Calculated properties

DFT-HSE06 predicts that an O vacancy with added H near the interface of Al2O3 on GaN(0001) (4.8 Å into the amorphous Al2O3 from interface 1, the Ga face, (0001), of GaN against Al2O3) (remark: one site in one model; a metastable level; includes a wider rearrangement of the stack; this method missed its lab check) has a thermodynamic charge transition level ε(0/-1) referenced to the GaN valence band maximum of 3.02 eV.
HISS predicts that substitutional N on the O site near the interface of SiO2 on the polar faces of GaN (GaN(0001)/a-SiO2, Ga face, interface 1, 1.3 Å into a-SiO2, site coordinated by 1 Ga + 1 Si) (remark: one site in one model; a metastable level in HSE06; includes a wider rearrangement of the stack; not converged with the cell's size; the same calculation in HSE06 missed its lab check) has a thermodynamic charge transition level ε(+3/+2) referenced to the GaN valence band maximum of 1.93 eV.
DFT-HSE06 predicts that an interface-adjacent O interstitial in the Al2SiO5/GaN(0001) heterostructure (0.0 Å into the amorphous Al2SiO5 from interface 2, the N face, (000-1), of GaN against Al2SiO5, bonded to 1 Al + 3 Ga at charge +2, bonded to 1 Ga + 2 Si at charge -2) (remark: one site in one model; a metastable level; this method missed its lab check) has a thermodynamic charge transition level ε(0/-1) referenced to the GaN valence band maximum of 2.95 eV, a conduction band minimum of GaN minus the (0/-1) charge transition level of 0.26 eV, a (0/-1) charge transition level above the a-Al2SiO5 VBM of 3.90 eV, a thermodynamic transition level (0/-1), energy below the conduction band minimum of amorphous Al2SiO5 of 1.82 eV, a thermodynamic charge transition level ε(-1/-2) referenced to the GaN valence band maximum of 2.28 eV and a conduction band minimum of GaN minus the (-1/-2) charge transition level of 0.93 eV.
HISS gives a Ga-site vacancy close to the HfO2/GaN(0001) interface (d = 1.6 Å from interface 2 into GaN, (000-1) N-face of GaN abutting HfO2, NN: 4 N) (remark: one site in one model; includes a wider rearrangement of the stack; not converged with the cell's size; the same calculation in HSE06 missed its lab check) a thermodynamic charge transition level ε(+2/+1) referenced to the GaN valence band maximum of 1.74 eV, a thermodynamic charge transition level ε(+1/0) referenced to the GaN valence band maximum of 2.16 eV, a thermodynamic charge transition level ε(0/-1) referenced to the GaN valence band maximum of 2.76 eV and a thermodynamic charge transition level ε(-1/-3) referenced to the GaN valence band maximum of 2.97 eV.